DFT-r2SCAN run on IrCo2Sc5 in No. 140, (103) surface finished: work function = 3.43 eV
r²SCANh run on SnSrLi2Te4 in No. 121 finished: net magnetic moment = 0.00 μB per atom
DFT-r2SCAN run on Zn5Cu12Ca2 in No. 166, face: (0 0 1) finished: surface energy of the lowest termination of (001) = 1.00 J/m²
r²SCAN+rVV10 run on MgNa2Br2Cl2 in No. 55, (101) surface finished: surface energy = 0.27 J/m²
r²SCAN+rVV10 run on PdZn3Cd12Te16 in No. 121 finished: density = 5.87 g/cm³, energy above competing phases = 57 meV/atom, cohesive energy = 2.50 eV/atom
DFT-r2SCAN run on In2Sr4N in No. 141, (101) surface finished: work function = 2.43 eV
DFT-r2SCAN run on FeSmSi in No. 129 finished: volume = 19.0 Å³ per atom
r²SCAN+rVV10 run on stannite HgCu2SiTe4, (001) surface finished: surface energy = 0.45 J/m²
DFT-HSE06 run on SnHg2SiP4 in No. 121 finished: volume = 23.1 Å³ per atom
DFT-r2SCAN run on Zr3Sb in I-4 finished: net magnetic moment = 0.00 μB per atom
r²SCAN+U run on Li9V21O40 in I-4 finished: formation energy = -2.49 eV per atom
DFT-r2SCAN run on GaBa2N in No. 62 finished: formation energy = -0.60 eV per atom
r²SCAN+U, scaled to measurement run on ZnBaF4 in No. 36 (remark: relaxed in a higher quartet, so perhaps too high) finished: energy of Mn²⁺'s emission from r2SCAN+U = 2.01 eV
r²SCANh run on Bi15LuO24 in No. 1 finished: formation energy = -1.38 eV per atom
DFT-r2SCAN run on Rh5Fe2Si in No. 55 finished: density = 10.22 g/cm³, energy above competing phases = -8 meV/atom, cohesive energy = 5.56 eV/atom, states at Fermi level = 0.39 per eV per atom
r²SCAN+rVV10 run on sulvanite NbCu3Te4 in No. 215 (remark: another defect is cheaper) finished: energy of the cheapest swap of two unlike atoms = 2.86 eV
DFT-r2SCAN run on Pt2Ru in No. 71 finished: largest atomic moment = 1.07 μB, magnetisation = 0.38 T, size of the spin polarisation at Fermi level = 44 %, lead of parallel spins over the best other order = 24 meV per magnetic atom
DFT-r2SCAN run on HgAuK2 in No. 11 finished: volume = 35.1 Å³ per atom
a hydrogen-like model (on r²SCAN's band mass) run on ZnBeGe2As4 in No. 121, Mg in an interstitial position (Mg_i) (remark: a hydrogen-like estimate) finished: defect's donor level, below the conduction-band bottom = 0.01 eV, defect's deepest level, from the nearer band edge = 0.04 eV
DFT-r2SCAN run on Pb2Rh3Sb in No. 63 finished: net magnetic moment = 0.00 μB per atom
r²SCAN+rVV10 run on Pt2Te in No. 194 finished: net magnetic moment = 0.00 μB per atom
DFT-r2SCAN run on Sc4NaS5 in No. 166 finished: volume = 18.6 Å³ per atom
r²SCAN+D4 run on TiSe3 in No. 11 finished: bulk modulus = 35 GPa
RPBE run on tetragonal Rh2CuO4, (101) surface (remark: relaxed again into space group Fd-3m) finished: adsorption energy of CO by RPBE = -1.99 eV